Computed values

## B2 In1 N3 (space group P63/m), under 1 GPa
rVV10 results
reciprocal of the direction-averaged inverse hole effective mass: 1.689 m_0

## Cd4 Se5 Te1 Zn2 (space group P3m1)
HSE06 results
calculated electronic band gap: 0.77 eV